DFT results

| compound | method | remark | activation barrier from the adsorbed reactant [eV] |
|---|---|---|---|
| C2(ads) → 2 C(ads) on Mo(111) | RPBE//rev-vdW-DF2 | - | 1.92 |
| the reaction CH3N* → CH3* + N* on Ru(0001) | optB88-vdW//rev-vdW-DF2 | the same calculation in rev-vdW-DF2 missed its lab check | 1.49 |